Computed values

## pyrite-type P2Si
DFT (r2SCAN) results
optical absorption per unit volume of a small spherical particle in water between 400 and 700 nm: 4.3 μm²/μm³
optical absorption per unit volume of a small spherical particle in water between 700 and 1350 nm: 0.33 μm²/μm³

## tetragonal Ag2MgPd [P4/mmm]
DFT (r2SCAN) results
Ag–Ag nearest-neighbor distance: 2.81 Å
shortest Mg–Pd bond length: 2.81 Å

## tetragonal CuNiPd4 [P4/mmm]
DFT (r2SCAN) results
real relative permittivity (n² − k²) at 633 nm: -15
ε″(633 nm): 18

## Ti4Ta2Nb2Mo [P-1]
DFT (r2SCAN) results
reflectance trough wavelength: 530 nm
minimum reflectance of the dip: 49 %

## monoclinic Mn2S8Ti3 [C2/m]
DFT (r2SCAN) results
magnetic moment: 0.0 μ_B/atom

## monoclinic As3Ga2Na2 [P2_1/c]
DFT (r2SCAN) results
average Na Bader charge: 0.84 e
average Ga Bader charge: 0.65 e
average As Bader charge: -0.99 e

## MgZr2In2 [P4/mbm]
DFT (r2SCAN) results
Im ε_inter at ħω = 3 eV: 11
Im ε_inter at ħω = 5 eV: 10

## tetragonal AuSi3Sr2Zn4 [P-4m2]
DFT (r2SCAN) results
density of states at the Fermi level with spin-orbit coupling: 0.27 per eV per atom

## hexagonal AlLa3MgSe7 [P6_3]
r²SCAN with spin–orbit coupling results
electronic band gap at the r2SCAN+SOC level: 2.30 eV

## Ba3Bi2 [P-3m1]
r²SCAN+rVV10 results
me*: 0.40 m₀

## monoclinic ordered CuAlTe0.5S1.5 [C2]
DFT (r2SCAN) results
Cu 3d PDOS per atom integrated over occupied states: 9.8
normalized first moment of the occupied Cu 3d projected density of states about the VBM: -1.68 eV
Al 3p PDOS per atom integrated over occupied states: 1.7
Te 5s PDOS per atom integrated over occupied states: 1.7
normalized first moment of the occupied Te 5s projected density of states about the VBM: -11.52 eV
Te 5p PDOS per atom integrated over occupied states: 4.6

## BaCdCl4 [P4/nbm]
r²SCAN+rVV10 results
energy above the hull (EAH): 32 meV/atom
E_coh per atom: 3.66 eV/atom
ρ: 3.73 g/cm³

## AgNO2 [C2]
r²SCAN+rVV10 shifted to the HSE06 gap results
energy at which direct absorption first reaches 1 per micrometre: 3.32 eV
calculated excess of the optical onset over the energy gap: 0.57 eV
energy at which direct absorption first reaches 10 per micrometre: 3.46 eV
absorption coefficient at 589 nm from direct transitions: 0.00 per μm
η_max of an ideal 0.5 μm thick solar cell (direct transitions only): 1.7 %

## monoclinic Ac2PaRb2Se6 [C2/m]
r²SCAN+rVV10 shifted to the HSE06 gap results
n(0): 2.08
clamped-ion dielectric permittivity ε(∞): 4.33
refractive index at a wavelength of 589 nm: 2.18
Δn (long-wavelength limit): 0.142
optical anisotropy Δn (589 nm): 0.188
energy at which direct absorption first reaches 1 per micrometre: 2.41 eV

## monoclinic GeNTh [P2_1/m]
DFT (r2SCAN) results
real relative permittivity (n² − k²) at 633 nm: 12
ε″(633 nm): 4.1

## tetragonal BiCMg2Sc [P4/mmm]
DFT (r2SCAN) results
average Sc Bader charge: 1.63 e
average Mg Bader charge: 1.62 e
average C Bader charge: -2.80 e
average Bi Bader charge: -2.07 e

## tetragonal CaCoCuGe2 [I-4m2]
DFT (r2SCAN) results
E_f: -0.4 eV/atom

## tetragonal CsInO2 [I-42d]
DFT (r2SCAN) results
average Bader volume per Cs atom: 32.9 Å³
average Bader volume per In atom: 15.4 Å³
average Bader volume per O atom: 17.9 Å³

## Y4CAsS2 [I4/mmm]
DFT (r2SCAN) results
resistivity–mean free path product along the worst axis: 30.5 ×10⁻¹⁶ Ω m²

## orthorhombic AsCl2K5S4 [Amm2]
r²SCAN with spin–orbit coupling results
electronic band gap at the r2SCAN+SOC level: 2.49 eV

## trigonal AuCeHSi [P-3m1]
DFT (r2SCAN) results
magnetic moment: 0.0 μ_B/atom

## tetragonal GeHfTe [P4/nmm]
DFT (r2SCAN) results
calculated band gap: 0.0 eV

## Bi5O7F [C2/m]
hybrid DFT (HSE06) results
calculated band gap: 3.2 eV

## tetragonal Fe4Si2Ti [P4_2/mnm]
DFT (r2SCAN) results
Im ε_inter at ħω = 0.5 eV: 89
Im ε_inter at ħω = 0.75 eV: 46
Im ε_inter at ħω = 1 eV: 35
Im ε_inter at ħω = 1.25 eV: 32
Im ε_inter at ħω = 1.5 eV: 34
Im ε_inter at ħω = 2 eV: 26

## monoclinic CrCs2SSe2 [C2/c]
r²SCAN+rVV10 results
m*_DOS (electrons): 4.3 m₀
conduction band effective density of states Nc at 300 K: 2.3e+20 cm^-3
E(next same-spin CB) − E(lowest CB): 0.00 eV
spin splitting between the conduction band edges: 1.18 eV
hole effective mass: 2.6 m₀
valence-band density-of-states effective mass: 3.9 m₀

## Ta6Fe5Rh [Immm]
DFT (r2SCAN) results
magnetic moment: 0.5 μ_B/atom

## Mg11Rh2 [I-43m]
DFT (r2SCAN) results
mean atomic volume: 19 Å³ per atom

## tetragonal AgAl3Zr12 [P4/mmm]
DFT (r2SCAN) results
average Bader volume per Zr atom: 19.7 Å³
average Bader volume per Ag atom: 26.7 Å³
average Bader volume per Al atom: 24.3 Å³

## monoclinic CeKS4V [P2_1/m]
r²SCAN+rVV10 results
Js: 0.13 T
spin polarization at EF: 100 %

## monoclinic CuNb2O6 [C2/m]
DFT (r2SCAN) results
shortest Nb–O bond length: 1.79 Å
shortest Cu–O bond length: 1.88 Å

## monoclinic C6H6AgNO2 [P2_1/c]
r²SCAN+rVV10 results
Ag 4d PDOS per atom integrated over occupied states: 9.8
normalized first moment of the occupied Ag 4d projected density of states about the VBM: -1.74 eV
C 2p PDOS per atom integrated over occupied states: 2.6
normalized first moment of the occupied C 2p projected density of states about the VBM: -5.38 eV
O 2p PDOS per atom integrated over occupied states: 4.7
normalized first moment of the occupied O 2p projected density of states about the VBM: -3.85 eV

## monoclinic Au2BaGeS2Te2 [C2]
r²SCAN+rVV10 results
shortest Ge–S bond length: 2.25 Å
shortest Au–S bond length: 2.36 Å
shortest Au–Te bond length: 2.59 Å
shortest Ba–S bond length: 3.30 Å